Simulation summary

r2SCAN+rVV10 predicts that Ag2SbAsTe4 in P2/m has a real relative permittivity (n² − k²) at 633 nm of -9.6 and an absorptive part ε2 of the complex permittivity for 633 nm light of 75.
DFT (r2SCAN) predicts that AgAuTe2 in P4/mmm has a real relative permittivity (n² − k²) at 633 nm of -3.6 and an absorptive part ε2 of the complex permittivity for 633 nm light of 4.0.
DFT (r2SCAN) gives SrAuSi in #198 a real relative permittivity (n² − k²) at 633 nm of 0.60 and an absorptive part ε2 of the complex permittivity for 633 nm light of 13.
DFT (r2SCAN) predicts that Pd12AlBi3 in P4/mmm has a real relative permittivity (n² − k²) at 633 nm of -4.3 and an absorptive part ε2 of the complex permittivity for 633 nm light of 37.
DFT (r2SCAN) gives La2Ni2Rh in #71 a real relative permittivity (n² − k²) at 633 nm of 5.1 and an absorptive part ε2 of the complex permittivity for 633 nm light of 25.
DFT (r2SCAN) gives Zr3Cu4Sn6 in I4/mmm a real relative permittivity (n² − k²) at 633 nm of 1.6 and an absorptive part ε2 of the complex permittivity for 633 nm light of 26.
DFT (r2SCAN) predicts that Mo2N in #59 has a real relative permittivity (n² − k²) at 633 nm of 13 and an absorptive part ε2 of the complex permittivity for 633 nm light of 27.
DFT (r2SCAN) gives Ni3InAs in #59 a real relative permittivity (n² − k²) at 633 nm of -1.9 and an absorptive part ε2 of the complex permittivity for 633 nm light of 14.
DFT (r2SCAN) gives Sc2Pd2Ga in #15 a real relative permittivity (n² − k²) at 633 nm of -5.1 and an absorptive part ε2 of the complex permittivity for 633 nm light of 15.
DFT (r2SCAN) gives YbCr2Al20 in Fd-3m a real relative permittivity (n² − k²) at 633 nm of -14 and an absorptive part ε2 of the complex permittivity for 633 nm light of 34.
DFT (r2SCAN) predicts that ScNiP in Pnma has a real relative permittivity (n² − k²) at 633 nm of 10 and an absorptive part ε2 of the complex permittivity for 633 nm light of 22.
DFT (r2SCAN) predicts that NbAuBi in #139 has a real relative permittivity (n² − k²) at 633 nm of 5.8 and an absorptive part ε2 of the complex permittivity for 633 nm light of 17.
DFT (r2SCAN) predicts that HfPt5Au2 in #139 has a real relative permittivity (n² − k²) at 633 nm of 2.0 and an absorptive part ε2 of the complex permittivity for 633 nm light of 31.
DFT (r2SCAN) predicts that LaGeSi in #119 has a real relative permittivity (n² − k²) at 633 nm of -8.8 and an absorptive part ε2 of the complex permittivity for 633 nm light of 16.
DFT (r2SCAN) gives ordered Zr0.5Ti0.5Ta0.5Nb0.5 in #216 a real relative permittivity (n² − k²) at 633 nm of -3.5 and an absorptive part ε2 of the complex permittivity for 633 nm light of 13.
DFT (r2SCAN) gives Sr3Pd7Pt2 in #166 a real relative permittivity (n² − k²) at 633 nm of -3.2 and an absorptive part ε2 of the complex permittivity for 633 nm light of 21.
DFT (r2SCAN) gives Zr2Ni2Zn in #127 a real relative permittivity (n² − k²) at 633 nm of 0.12 and an absorptive part ε2 of the complex permittivity for 633 nm light of 20.
DFT (r2SCAN) gives Ti3MnRu2Al3 in #189 a real relative permittivity (n² − k²) at 633 nm of 17 and an absorptive part ε2 of the complex permittivity for 633 nm light of 30.
DFT (r2SCAN) gives TiNb5C5 in #12 a real relative permittivity (n² − k²) at 633 nm of 5.3 and an absorptive part ε2 of the complex permittivity for 633 nm light of 22.
DFT (r2SCAN) predicts that Pd8SnGe2 in #12 has a real relative permittivity (n² − k²) at 633 nm of -5.5 and an absorptive part ε2 of the complex permittivity for 633 nm light of 16.
DFT (r2SCAN) predicts that ScMg5Ag6 in #71 has a real relative permittivity (n² − k²) at 633 nm of -16 and an absorptive part ε2 of the complex permittivity for 633 nm light of 13.
DFT (r2SCAN) predicts that Au2InSb in #187 has a real relative permittivity (n² − k²) at 633 nm of -17 and an absorptive part ε2 of the complex permittivity for 633 nm light of 34.
DFT (r2SCAN) predicts that Sr2Ni4InSn3 in #115 has a real relative permittivity (n² − k²) at 633 nm of -7.0 and an absorptive part ε2 of the complex permittivity for 633 nm light of 11.
DFT (r2SCAN) predicts that Ca3IrAg2 in #65 has a real relative permittivity (n² − k²) at 633 nm of -10 and an absorptive part ε2 of the complex permittivity for 633 nm light of 11.
r2SCAN+rVV10 gives La4P2SeBr in #10 a real relative permittivity (n² − k²) at 633 nm of 1.1 and an absorptive part ε2 of the complex permittivity for 633 nm light of 1.6.
DFT (r2SCAN) predicts that Ca2Pd4Ge3Sb in #115 has a real relative permittivity (n² − k²) at 633 nm of -9.8 and an absorptive part ε2 of the complex permittivity for 633 nm light of 11.
DFT (r2SCAN) predicts that PtIn3Ga3Ge2 in #189 has a real relative permittivity (n² − k²) at 633 nm of -25 and an absorptive part ε2 of the complex permittivity for 633 nm light of 35.
DFT (r2SCAN) predicts that Ca3MgAu2 in Immm has a real relative permittivity (n² − k²) at 633 nm of -10 and an absorptive part ε2 of the complex permittivity for 633 nm light of 13.
DFT (r2SCAN) gives Rh3ZnGa2 in P-3m1 a real relative permittivity (n² − k²) at 633 nm of 3.1 and an absorptive part ε2 of the complex permittivity for 633 nm light of 17.
DFT (r2SCAN) gives Y2Ag3 in #43 a real relative permittivity (n² − k²) at 633 nm of -12 and an absorptive part ε2 of the complex permittivity for 633 nm light of 12.
DFT (r2SCAN) gives AgZnAl2 in #160 a real relative permittivity (n² − k²) at 633 nm of -37 and an absorptive part ε2 of the complex permittivity for 633 nm light of 30.
DFT (r2SCAN) predicts that SrGaTeO5 in #15 has a real relative permittivity (n² − k²) at 633 nm of 3.1 and an absorptive part ε2 of the complex permittivity for 633 nm light of 0.10.